First-principles data

r2SCAN meta-GGA gives a (110)-oriented surface of orthorhombic YPdGa₂ in Cmcm (2 Ga termination above Pd) a WF of 4.52 eV.

r2SCAN meta-GGA predicts that the (100) surface of TiAuGa2 in P4/mmm (ending in AuGa over TiGa) has a WF of 4.48 eV.